Computed values

HSE06 run on Sr3GaHO4 (space group I4/mcm, no. 140) finished: calculated band gap = 5.73 eV
r2SCAN+U run on CuPtCrO6 (space group C2/c) finished: formation energy = -0.97 eV/atom